Simulation summary

According to r2SCAN+rVV10, a shorted FeCAP made of (001)-oriented Pca21 Hf0.5Zr0.5O2 and (111)-oriented, titanium-terminated TiN electrodes (8 cation planes thick, ordered alloy, rock-salt TiN strained to fit the film, abrupt single-domain model, polarization counted from cubic fluorite, with V in place of all the outermost cations and 1/2 O added for each outermost cation at its top interface, polarized away from the top interface) (remark: not checked against measurements; some inner layers became distorted; sensitive to spin) has an electric field in the film perpendicular to the interfaces (positive in the polarisation direction) of -9.4 MV/cm.
According to LDA on r2SCAN+rVV10 geometries, a shorted capacitor of polar (Pca21) ZrO2 (001) between Ti-ended TiN(111) electrodes (8 cation planes thick, rock-salt TiN strained to fit the film, abrupt single-domain model, polarization counted from cubic fluorite, with 1/2 H added for each outermost cation at its top interface, polarized toward the top interface) (remark: not checked against measurements) has an electric field in the film perpendicular to the interfaces (positive in the polarisation direction) of -1.5 MV/cm.
At the LDA on r2SCAN+rVV10 geometries level, a shorted FeCAP made of (001)-oriented Pca21 Hf0.5Zr0.5O2 and (111)-oriented, tantalum-terminated TaN electrodes (8 cation planes thick, ordered alloy, rock-salt TaN strained to fit the film, abrupt single-domain model, polarization counted from cubic fluorite, with 1 O added for each outermost cation at its top interface, polarized toward the top interface) (remark: not checked against measurements; an electrode reconstructed) shows an electric field in the film perpendicular to the interfaces (positive in the polarisation direction) of -1.0 MV/cm.
At the RPBE on r2SCAN+rVV10 geometries level, a wurtzite ZnO(0001) thin film sandwiched between IrAl(110) electrodes under short-circuit conditions (8 cation layers thick, CsCl-type IrAl strained to match the film, abrupt interfaces, single domain) (remark: not checked against measurements; the electrode is strained by up to 6.5%; an electrode reconstructed; a band edge is near the Fermi level in r2SCAN+rVV10, so carriers may spill into the film) shows an electric field in the film perpendicular to the interfaces (positive in the polarisation direction) of 1.8 MV/cm.
According to RPBE on r2SCAN+rVV10 geometries, a polar o-phase (Pca21) Hf0.5Zr0.5O2 (001) layer between two grounded Si-terminated CoSi2 (001) contacts (8 cation planes thick, ordered alloy, fluorite-type CoSi2 strained to fit the film, abrupt single-domain model, polarization counted from cubic fluorite, with 1/2 O added for each outermost cation at its top interface, polarized toward the top interface) (remark: not checked against measurements; the electrode is strained by up to 5.1%) has an electric field in the film perpendicular to the interfaces (positive in the polarisation direction) of -2.1 MV/cm.